Formula & Symmetry & Case & Method & Pb self-force constant (same in all directions) [eV/Å²] \\
\hline
3C-SiC & F4̄3m, No. 216 & point defect Pb_C, zero net charge & DFT (PBEsol) & 23.3 \\
Si-I & - & point defect Pb_Si, zero net charge & r2SCAN meta-GGA & 11.6 \\